Formula & Symmetry & Case & Method & Remark & Result \\
\hline
W5Mo3 & P4/mmm & (110) surface, 8.9 Å film & HSE12s & - & work function 4.86 eV \\
ordered VPtS$_{0.5}$Se$_{3.5}$ & Pm & tellurium at the selenium position (Te$_{Se}$) (site 2 of 7), 1/14 substitution & BEEF-vdW & doubtful: it includes the strain energy of another functional's geometry & energy of substitution 0.41 eV \\
Hf4InGaN2 & P-6m2 & (11-20) surface, 6.4 Å film & HISS & - & calculated energy band gap 0.00 eV \\
BiGaSn$_{2}$In$_{4}$ & P$\bar{4}$m2 & - & r2SCAN meta-GGA & doubtful: the cell and its end members may not have kept one structure & ΔH$_{mix}$ relative to In$_{6}$GaBi (P4/mmm) and Sn$_{6}$GaBi (P4/mmm) 6.914 meV/atom \\